Computed values

| Compound | Symmetry | Case | Method | Remark | Dissociative adsorption barrier of gas-phase O$_{2}$ (RPBE) [eV] |
|---|---|---|---|---|---|
| Cu8As | Cmcm | (010) surface | RPBE | on the Cu side of (010), nearest to Cu | 0.00 |